With scalar-relativistic CCSD(T), we obtain for an isolated pair of neutral Na and Sn atoms (lowest electronic state found, relative to the separate atoms) (remark: not checked against measurements) a pair potential V(r) at r = 1.2 Å of 40.27 eV, a pair potential V(r) at r = 1.3 Å of 26.74 eV, a pair potential V(r) at r = 1.4 Å of 18.17 eV, a pair potential V(r) at r = 1.5 Å of 12.57 eV, a pair potential V(r) at r = 1.6 Å of 8.757 eV and a pair potential V(r) at r = 1.8 Å of 4.108 eV.
With HSE06, we obtain for B2 osmium monosilicide (remark: not checked against measurements) a combined area of the spin-up and spin-down Fermi surfaces of 19.7 Å⁻², a mean Fermi velocity vF of 13.8 ×10⁵ m/s and a DOS at EF of 0.121 states/(eV atom).
Calculations on the vacancy–C complex (Va_{Si}–C_{Si}) in 4H-silicon carbide (4H polytype, charge -2, spin 1, on the hexagonal site of Si and the quasi-cubic site of Si, about C1 symmetry) with HSE06 (remark: such values missed their lab check; not corrected for spin contamination; D's sign means little) yield a ZFS parameter D (spin-spin only) of 2402 MHz and a magnitude of the spin-spin contribution to the fine-structure parameter E of 793 MHz.
Calculations on a Zn atom (bonded to 4 O; 2.38 Å from the defect) at interstitial H (charge -1; as a hydroxyl; nearest metals Zn at 2.3 Å, Zn at 2.4 Å, In at 2.7 Å, In at 2.7 Å and In at 3.1 Å) in amorphous mixed oxide of indium, gallium and zinc in the atomic proportions 5:1:6 with LAK on r2SCAN geometries (remark: such values missed their lab check; a learned potential made the glass; metals trap two of the electrons, and in HSE06 such forms are almost never as stable as charge +1; includes a lasting rearrangement of the glass) yield a ⁶⁷Zn quadrupole coupling C_Q (eQV_zz/h) of 19.1 MHz.